First-principles data

With LDA, we obtain for YAgP in P-6m2 a density of states within about 0.2 eV of the Fermi level of 0.525 states/eV per atom and a mean Fermi velocity of 4.455 10⁵ m/s. Calculations on GaAl3As3Bi in R3m with PBEsol (remark: doubtful: the gap is so narrow that the bands may be inverted) yield a hole mass (harmonic mean over directions) of 0.089 m_e. With RPA@r2SCAN, we obtain for Pt5InP in P4/mmm a formation energy of -0.47 eV per atom. With HSE06, we obtain for LaInGa in P3m1 a volume of 26.9 Å³ per atom. Calculations on Ga3P2As in I-4m2 (-3% biaxial strain in the (001) plane) with r²SCAN yield a strain normal to the (001) plane of 2.545 %. Calculations on BaSnN2 in I-42d with PBEsol (remark: without LO-TO splitting) yield a highest zone-center phonon of 661 cm⁻¹. Calculations on Au3VSSe3 in R3m with r2SCAN+rVV10 yield a volume of 25.7 Å³ per atom. With r²SCAN, we obtain for NaBiSSe in R3m (remark: doubtful) a hole mass (harmonic mean over directions) of 0.786 m_e. With HSE12s, we obtain for LaNiRuGe2 in I-4m2 a bulk modulus of 124 GPa. With PET-OMat-S (machine-learned potential), we obtain for Mg2Ge3 in Pnnm (remark: without LO-TO splitting) a highest zone-center phonon of 255 cm⁻¹. Calculations on Ca2RhSi in Amm2 with HSE06 yield a density of states within about 0.2 eV of the Fermi level of 0.385 states/eV per atom and a mean Fermi velocity of 4.868 10⁵ m/s. Calculations on Ti2Cr in Cmcm with HSE06 yield a volume of 15.1 Å³ per atom. With HISS+SOC, we obtain for WMoRuNi in Pmm2 a density of states within about 0.2 eV of the Fermi level of 0.590 states/eV per atom and a mean Fermi velocity of 4.384 10⁵ m/s. Calculations on N in C2/c (at 2 GPa) with SevenNet-0+D3(BJ) (machine-learned potential) yield a volume of 16.3 Å³ per atom. Calculations on Al3NP2 in P-4m2 (+1.5% uniaxial strain along [001]) with PET-MAD-S 1.6 (machine-learned potential) yield a volume of 16.6 Å³ per atom. With r2SCAN+rVV10+SOC, we obtain for Cu2InAlSeS3 in P1 an electron effective mass of 0.17 electron masses. Calculations on ZrPd2Ag in I4/mmm with AM05 yield a volume of 16.2 Å³ per atom. With rVV10, we obtain for Hf2S3 in R-3m (remark: without LO-TO splitting) a highest zone-center phonon of 346 cm⁻¹. Calculations on ordered Mg0.5Cd0.5Sc in Fm-3m (on the lattice of MgSc2In) with TPSS yield a density of states within about 0.2 eV of the Fermi level of 1.084 states/eV per atom and a mean Fermi velocity of 2.375 10⁵ m/s. With LDA+SOC, we obtain for MgWSe4 in P2/c a calculated band gap of 0.00 eV. With HISS, we obtain for HfMoGe in Pnma (+1.5% uniaxial strain along [010]) a density of states within about 0.4 eV of the Fermi level of 0.282 states/eV per atom, an energy relative to the unstrained cell of 1.515 meV/atom and a uniaxial stress, positive in tension of 2.146 GPa. Calculations on HfZrMoCu in F-43m with PBEsol yield a formation energy of -0.09 eV per atom. With r²SCAN, we obtain for Ba2Au2Sn in Immm (+1.5% biaxial strain in the (100) plane) a density of states within about 0.2 eV of the Fermi level of 0.301 states/eV per atom, an energy relative to the unstrained cell of 2.515 meV/atom and a mean in-plane stress, positive in tension of 0.908 GPa. Calculations on MgTaCo2 in P4/mmm (+1.6% biaxial strain in the (001) plane) with r²SCAN yield a lattice constant a of 3.088 Å, a lattice constant c of 6.143 Å, a density of 9.159 g/cm³, a mean distance to the nearest neighbour of 2.627 Å, a shortest distance from Mg to its first shell of neighbours of 2.764 Å and a strain normal to the (001) plane of -0.915 %.